Simulation summary

| Formula | Symmetry | System | Theory | Remark | Result |
|---|---|---|---|---|---|
| Si$_4$O$_5$N$_2$/Si(001) | - | Si atom (bonded to 1 O at 1.64 Å and 3 Si at 2.36 to 2.48 Å; 2.5 Å from the defect's centre; 1.1 Å into the Si from the interface) at a regular Si-Si bond with added F (charge -1; 1.0 Å into the Si from the interface) in a stack | HSE06 ΔSCF | atoms' shifts narrowly missed their lab check; one small model of the interface; atoms move off their sites; a bond of the stack has broken; the frozen core made Si's shifts 12% too large in test molecules | Si 2p core-level shift relative to the mean binding energy inside defect-free Si 0.50 eV |
| SiO$_2$ on Si(001) under 1.5% biaxial tensile strain | - | Si atom (bonded to 3 Si at 2.41 to 2.52 Å; 1.8 Å from the defect's centre; 8.4 Å into the Si from the interface) at a Si vacancy (charge -1; spin moment 1 μB; 7.6 Å into the Si from the interface) in a stack | PBEsol ΔSCF on HSE06 geometries | atoms' shifts narrowly missed their lab check; one small model of the interface; the mean of any spin-split line; the frozen core made Si's shifts 12% too large in test molecules | ΔBE (Si 2p, same atom, with defect minus without) 0.09 eV |
| SiO$_2$/4H-SiC(1-100) stack | - | Si atom (bonded to 4 O at 1.58 to 1.80 Å; 2.6 Å from the defect's centre; 3.8 Å into the amorphous SiO2 from the interface) at an O vacancy (charge +2; 5.4 Å into the amorphous SiO2 from the interface) in a stack | PBEsol ΔSCF on HSE06 geometries | atoms' shifts narrowly missed their lab check; one small model of the interface; a final state kept from drawing electrons into an empty level; the frozen core made Si's shifts 12% too large in test molecules; includes this model's interface dipole | Si 2p CLS vs. the mean BE inside defect-free 4H-SiC 4.57 eV; Si 2p binding energy shift due to initial-state effects, relative to the line averaged over the 4H-SiC interior before the defect is introduced 3.23 eV; screening contribution to the Si 2p binding-energy shift, referenced to the average peak position inside the 4H-SiC without the defect 1.34 eV |
| Al$_{0.25}$Ga$_{0.75}$N with Si$_3$N$_4$ films on its polar faces | - | Si atom (bonded to 4 N at 1.66 to 1.86 Å; 3.1 Å from the defect's centre; 3.2 Å into the amorphous Si3N4 from the interface at the metal face (0001) of Al0.25Ga0.75N) at an N vacancy (charge +3; 5.3 Å into the amorphous Si3N4 from the interface at the N face (000-1) of Al0.25Ga0.75N) in a stack | HSE06 ΔSCF | atoms' shifts narrowly missed their lab check; one small model of the interface; includes a wider rearrangement of the stack; atoms move off their sites; the frozen core made Si's shifts 12% too large in test molecules | ΔBE (Si 2p, same atom, with defect minus without) 1.31 eV |
| o-Hf$_{0.5}$Zr$_{0.5}$O$_2$(100)/a-SiO$_2$ heterostructure | - | Si atom (bonded to 4 O at 1.60 to 1.63 Å; 2.9 Å from the defect's centre; 4.3 Å into the amorphous SiO2 from the interface) at an O vacancy (charge +2; 1.9 Å into the amorphous SiO2 from the interface) in a stack | r2SCAN ΔSCF on HSE06 geometries | atoms' shifts narrowly missed their lab check; one small model of the interface; the alloy is an ordered stand-in; includes a wider rearrangement of the stack; atoms move off their sites; the defect has rebonded away from its first site; the frozen core made Si's shifts 12% too large in test molecules | core-level shift (CLS) of Si 2p from its mean binding energy inside the pristine (defect-free) amorphous SiO$_2$ 0.39 eV |
| Si3N4 on Si(001) | - | Si atom (bonded to 1 H at 1.56 Å and 3 Si at 2.30 to 2.37 Å; bonded to the added H; 2.7 Å into the Si from the interface) at interstitial H (charge +1; 2.2 Å into the Si from the interface) in a stack | PBEsol ΔSCF on HSE06 geometries | atoms' shifts narrowly missed their lab check; one small model of the interface; the frozen core made Si's shifts 12% too large in test molecules | Si 2p core-level shift relative to the mean binding energy inside defect-free Si 0.57 eV; initial-state component of the Si 2p binding-energy shift, referenced to the average peak position inside the pristine silicon 0.48 eV; Si 2p final-state shift, referenced to the mean peak position in the interior of the pristine Si 0.09 eV |
| SiO$_2$/strained-Si$_{0.75}$Ge$_{0.25}$(001) (in-plane lattice constant of Si) | - | Si atom (bonded to 2 Si at 2.35 Å and 1 Ge at 2.55 Å; 2.0 Å from the defect's centre; 7.9 Å into the Si0.75Ge0.25 from the interface) at a Si vacancy (charge 0; 8.9 Å into the Si0.75Ge0.25 from the interface) in a stack | HSE06 ΔSCF | atoms' shifts narrowly missed their lab check; one small model of the interface; the alloy is an ordered stand-in; the frozen core made Si's shifts 12% too large in test molecules; not converged with the cell's size | Si 2p core-level shift relative to the mean binding energy inside defect-free Si$_{0.75}$Ge$_{0.25}$ -0.01 eV |
| GaN with Si$_3$N$_4$ films on its polar faces | - | Si atom (bonded to 3 N at 1.75 to 1.85 Å and 2 Si at 2.28 to 2.47 Å; 1.3 Å from the defect's centre; 4.7 Å into the amorphous Si3N4 from the interface at the N face (000-1) of GaN) at an N vacancy (charge -1; 5.3 Å into the amorphous Si3N4 from the interface at the N face (000-1) of GaN) in a stack | PBEsol ΔSCF on HSE06 geometries | atoms' shifts narrowly missed their lab check; one small model of the interface; the frozen core made Si's shifts 12% too large in test molecules | core-level shift (CLS) of Si 2p from its mean binding energy inside the pristine (defect-free) amorphous Si$_3$N$_4$ -1.78 eV; ΔE$_{init}$(Si 2p) relative to the mean binding energy inside defect-free a-Si$_3$N$_4$ -1.34 eV; final-state contribution to the Si 2p core-level shift relative to the mean line inside defect-free amorphous Si$_3$N$_4$ -0.44 eV |
| Si$_3$N$_4$ with an overlayer of SiO$_2$ | - | Si atom (bonded to 3 N at 1.70 to 1.71 Å and 1 Sb at 2.62 Å; bonded to the added Sb; 4.7 Å into the amorphous Si3N4 from the other interface) at a Si dangling bond (backed by three N) with Sb in place of the Si (charge -2; 6.5 Å into the amorphous Si3N4 from the interface) in a stack | PBEsol ΔSCF on HSE06 geometries | atoms' shifts narrowly missed their lab check; one small model of the interface; the defect has rebonded away from its first site; the frozen core made Si's shifts 12% too large in test molecules | core-level shift (CLS) of Si 2p from its mean binding energy inside the pristine (defect-free) amorphous Si$_3$N$_4$ -2.27 eV; ΔE$_{init}$(Si 2p) relative to the mean binding energy inside defect-free a-Si$_3$N$_4$ -1.85 eV; final-state contribution to the Si 2p core-level shift relative to the mean line inside defect-free amorphous Si$_3$N$_4$ -0.42 eV |
| HfO2/SiO2 on Si0.75Ge0.25(001) strained to Si | - | Si atom (bonded to 1 H at 1.48 Å, 2 Si at 2.35 Å and 1 Ge at 2.39 Å; bonded to the added H; 1.5 Å into the Si0.75Ge0.25 from the Si0.75Ge0.25/SiO2 interface at the channel's upper face) at a Si vacancy with added 2 H (charge 0; 2.5 Å into the Si0.75Ge0.25 from the Si0.75Ge0.25/SiO2 interface at the channel's upper face) in a stack | HSE06 ΔSCF | atoms' shifts narrowly missed their lab check; one small model of the interface; the alloy is an ordered stand-in; the frozen core made Si's shifts 12% too large in test molecules | Si 2p core-level shift relative to the mean binding energy inside defect-free Si$_{0.75}$Ge$_{0.25}$ -0.19 eV |
| diamond cubic Si | Fd-3m | Bi on Si's site next to Se on Si's site, charge +1, atom: Si with 3 Si at 2.35 Å and 1 Se at 2.41 Å, 2.4 Å from the defect | HSE06 ΔSCF on r2SCAN geometries | such values missed their lab check; one k-point can split like atoms by about 0.3 eV; the frozen core may make Si's shifts 10 to 20% too large | Si 2p core-level binding energy shift from the defect-free crystal 1.05 eV |
| film of HfO$_2$ on SiO$_2$-covered Si(001) | - | Si atom (bonded to 1 H at 1.49 Å, 2 O at 1.63 Å and 1 Si at 2.44 Å; bonded to the added H; 0.5 Å into the amorphous SiO2 from the Si/SiO2 interface at the channel's upper face) at interstitial H (charge 0; spin moment 1 μB; 1.4 Å into the amorphous SiO2 from the Si/SiO2 interface at the channel's upper face) in a stack | PBEsol ΔSCF on HSE06 geometries | atoms' shifts narrowly missed their lab check; one small model of the interface; the mean of any spin-split line; the frozen core made Si's shifts 12% too large in test molecules; includes this model's interface dipole | Si 2p core-level shift relative to the mean binding energy inside defect-free Si 1.88 eV |
| monoclinic HfO$_2$ | - | complex formed by a silicon substitutional on hafnium and a sulfur substitutional on oxygen, charge 0, on the O site with 4 Hf at 2.14 to 2.25 Å, atom: Si with 4 O at 1.67 to 1.84 Å and 1 S at 2.20 Å, part of the defect | r2SCAN ΔSCF | such values missed their lab check; the frozen core may make Si's shifts 10 to 20% too large | Si 2p core-level binding energy shift relative to substitutional Si on the Hf site in charge state 0 -0.29 eV; initial-state Si 2p binding-energy shift with respect to the Si_Hf defect with charge 0 0.00 eV; Si 2p XPS shift due to final-state effects (referenced to silicon substituting for hafnium in the 0 charge state) -0.29 eV |